Calculated properties

formula; system; method; remark; result
decomposition of Si3H8* to SiH3SiH2SiH2* + H* over Ni/Si-terminated NiSi(111) in the presence of coadsorbed PF3 (2.6 nm⁻²); cell cross-section 1.16 nm^2; harmonic transition-state theory on RPBE//rev-vdW-DF2; any barrier to entering the layer is left out; common logarithm of the reaction probability per surface collision from the gas phase at 300 °C, layer blocking not included -14.8
reaction NiCp(NO)* → Ni(Cp)* + NO* on Ni-terminated δ-Ni2Si(100) (axes b < a < c) precovered with 5.7 CH3 per nm²; cell cross-section 1.05 nm^2; harmonic transition-state theory on RPBE//rev-vdW-DF2; "the layer rearranges into a higher form than its reference, and a lower one may exist; DFT didn't follow the whole path; may be too fast, as any rise to the separated fragments isn't counted"; common logarithm of the reaction probability per surface collision from the gas phase at 300 °C, layer blocking not included -13.1
the reaction CH3OH* → CH2OH* + H* on Ru(0001) precovered with 1.3 dmpd per nm²; 1.59 nm² cell, dmpd: 2,4-dimethylpentadienyl; harmonic transition-state theory on optB88-vdW//rev-vdW-DF2; "the same calculation in rev-vdW-DF2 missed its lab check on clean surfaces' barriers; any barrier to entering the layer is left out"; common logarithm of the reaction probability per surface collision from the gas phase at 300 °C, layer blocking not included -4.4
surface step Si3H8* → SiH3SiH2* + SiH3* on Si-terminated tetragonal WSi2(112) with a preadsorbed Br coverage of 6.4 nm⁻²; cell cross-section 1.24 nm^2; harmonic transition-state theory on RPBE//rev-vdW-DF2; "the layer has a lower arrangement that the search missed; the surface itself rearranges; the layer rearranges into a higher form than its reference, and a lower one may exist; DFT didn't follow the whole path"; common logarithm of the reaction probability per surface collision from the gas phase at 300 °C, layer blocking not included -35.2
reaction Sc(MeCp)3* → Sc(cyclo[C(CH2)CHCHCHCH])(MeCp)2* + H* on Al/Sc-terminated Al3Sc(111) precovered with 6.9 H per nm²; cell cross-section 2.03 nm^2; harmonic transition-state theory on RPBE//rev-vdW-DF2; "the barrier may be too high, as the path starts above the reactants' lowest state; the search may have missed a lower arrangement of the layer; any barrier to entering the layer is left out; may be too fast, as any rise to the separated fragments isn't counted"; common logarithm of the reaction probability per surface collision from the gas phase at 300 °C, layer blocking not included -20.4
reaction Rh(C2H4)2(Cp)* → Rh(cyclo[CCHCHCHCH])(C2H4)2* + H* on Rh(100); -; harmonic transition-state theory on rev-vdW-DF2; "this method missed its lab check on barriers; the barrier may be far too high, as the path may not begin at the reactant's lowest pose"; log10 of the probability of reaction per surface impingement from the gas at 300 °C 0.0
the reaction SiH2Cl2* → SiHCl2* + H* on Si-terminated NbSi2(10-12) precovered with 13.7 Si per nm²; 1.53 nm² cell; harmonic transition-state theory on RPBE//rev-vdW-DF2; "the layer has a lower arrangement that the search missed; the surface itself rearranges"; log10 of the probability of reaction per surface impingement from the gas at 300 °C -12.4
reaction (CH3)2NNH2* → CH3N(CH2)NH2* + H* on Mo(110) with 1.1 toluene per nm² preadsorbed; cell cross-section 1.75 nm^2; harmonic transition-state theory on r²SCAN+rVV10//rev-vdW-DF2; "the same calculation in rev-vdW-DF2 missed its lab check on clean surfaces' barriers; any barrier to entering the layer is left out; may be too fast, as any rise to the separated fragments isn't counted"; common logarithm of the reaction probability per surface collision from the gas phase at 300 °C, layer blocking not included 0.0
the reaction Si3H8* → SiH3SiHSiH3* + H* on Si-terminated Mo3Si(110) precovered with 3.7 N(CH3)2 per nm²; 1.35 nm² cell; harmonic transition-state theory on rev-vdW-DF2; "this method missed its lab check on clean surfaces' barriers; the layer rearranges into a higher form than its reference, and a lower one may exist; the search may have missed a lower arrangement of the layer"; common logarithm of the reaction probability per surface collision from the gas phase at 300 °C, layer blocking not included 0.0
the reaction AlH3(N(CH3)3)* → AlH3* + N(CH3)3* on Al-terminated RuAl(100) precovered with 2.5 Me-amd per nm²; 1.61 nm² cell, Me-amd: N,N'-dimethylacetamidinate; harmonic transition-state theory on rev-vdW-DF2; "this method missed its lab check on clean surfaces' barriers; any barrier to entering the layer is left out; only an estimate, as no saddle converged; may be too fast, as any rise to the separated fragments isn't counted"; common logarithm of the reaction probability per surface collision from the gas phase at 300 °C, layer blocking not included 0.0
reaction CoCp(CO)2* → Co(CO)2* + (Cp)* on Si-terminated CoSi2(111) precovered with 5.4 CH3 per nm²; cell cross-section 1.49 nm^2; harmonic transition-state theory on RPBE//rev-vdW-DF2; "the surface itself rearranges; may be too fast, as any rise to the separated fragments isn't counted; DFT didn't follow the whole path"; common logarithm of the reaction probability per surface collision from the gas phase at 300 °C, layer blocking not included -14.6
dissociation of adsorbed Ti(CH3)Cl3 into adsorbed Ti(CH3)Cl2 and Cl on the H-covered, Al-terminated Al3Ti(110) surface (17.1 H nm⁻²); cell cross-section 1.4 nm^2; harmonic transition-state theory on optB88-vdW//rev-vdW-DF2; "the same calculation in rev-vdW-DF2 missed its lab check on clean surfaces' barriers; the search may have missed a lower arrangement of the layer; any barrier to entering the layer is left out; may be too fast, as any rise to the separated fragments isn't counted"; common logarithm of the reaction probability per surface collision from the gas phase at 300 °C, layer blocking not included 0.0